Calculated properties

crystal  symmetry  theory  remark  E_rel (reference: Pm ordering, 57% unlike pairs) [meV per atom]
BaSrCuAsO  P-1  DFT (PBEsol)  doubtful: a label or description may not fit the structure that was computed  4.091